DFT results

With r2SCAN+rVV10, we obtain for rhombohedral MoRuN2 [#166] (at 8 GPa) a mean density of states in a window of roughly ±0.2 eV centred on EF of 0.699 states/eV per atom and an average vF of 4.582 10⁵ m/s.

With PBEsol, we obtain for HfZrO4 [P-4m2] (+1.5% biaxial strain in the (001) plane, other dimensions held) (remark: without LO-TO splitting) a highest phonon wavenumber at q = 0 (without LO–TO splitting) of 635 1/cm.

With PBE0@PBE, we obtain for KTaO3 [Pm-3m] (+0.8% biaxial strain in the (001) plane) a calculated electronic band gap of 4.53 eV. Measurements on KTaO3 (Pm-3m) find a band gap of 3.6 eV (n-type).

Calculations on a 2D form of HfSeTe with PW91 yield a mean density of states in a window of roughly ±0.2 eV centred on EF of 0.233 states/eV per atom.

With WC, we obtain for orthorhombic ordered W0.375Mo0.625 [#35] (+2.4% uniaxial strain along [100]) a mean density of states in a window of roughly ±0.2 eV centred on EF of 0.619 states/eV per atom.

Calculations on a sheet of TlI (+0.5% biaxial strain in its plane) with PBE yield an electron affinity χ of 2.62 eV.

With PBEsol, we obtain for ScTaO4 [I-4m2] (remark: without LO-TO splitting) a highest phonon wavenumber at q = 0 (without LO–TO splitting) of 676 1/cm.

With PBEsol, we obtain for InGaAlAs3 [Cm] (-0.5% uniaxial strain along [001]) a cell volume per atom of 24.4 Å³ per atom.

With PBE, we obtain for orthorhombic Zr3N2O3 [#36] (-0.75% biaxial strain in the (001) plane) a cell volume per atom of 14.4 Å³ per atom.

With PBE+D3(BJ), we obtain for 1T-HfS2 [#164] (-1% biaxial strain in the (0001) plane) an E(ε) − E(0) of 2.510 meV atom⁻¹ and a mean in-plane stress (negative in compression) of -1.780 GPa.

With PBE, we obtain for ilmenite TiNiO3 (+2.4% biaxial strain in the (0001) plane) a strain along the (0001) plane normal of -2.066 %.

Calculations on In4Ga2N3As3 [Cm] with PET-MAD-S 1.6 (machine-learned potential) yield a cell volume per atom of 19.5 Å³ per atom.